Calculations on the lead zirconate/SrZr$_{0.75}$Ti$_{0.25}$O$_{3}$ interface on a (001) SrZr$_{0.75}$Ti$_{0.25}$O$_{3}$ substrate with a dielectric-dependent hybrid + SOC yield a VBO (PbZrO$_{3}$ relative to SrZr$_{0.75}$Ti$_{0.25}$O$_{3}$) of 1.070 eV, a calculated band gap of PbZrO$_{3}$ of 3.429 eV and a calculated band gap of SrZr$_{0.75}$Ti$_{0.25}$O$_{3}$ of 4.709 eV.